clean m-ZrO₂(-111), surface Zr atom (bonded to 6 O, and to N of the adsorbate; 0.8 Å below the adsorbate-free surface's top heavy atom; one of 2 alike) beside intact adsorbed Hf(NEtMe)4, surface coverage 0.75 nm⁻²; PBEsol ΔSCF on r2SCAN+rVV10 geometries (remark: its lab check passed, but had no case like this; less sure for a transition metal in a compound); XPS chemical shift of Zr 3d5/2 from the substrate component: -0.31 eV